Calculated properties

r2SCAN+rVV10 predicts that a free-standing (001) slab of antipolar orthorhombic (Pbca) ZrO2 with 6 cation layers (Miller indices referred to a 10.1 × 5.3 × 5.1 Å cell, clean surface) (remark: not checked against measurements) has a surface stress component parallel to the 5.26 Å lattice vector (positive = tensile) of 0.79 N/m, an in-plane surface stress normal to the 5.26 Å lattice vector (positive = tensile) of 1.09 N/m and a magnitude of the shear component of the surface stress along the 5.26 Å axis of 0.00 N/m.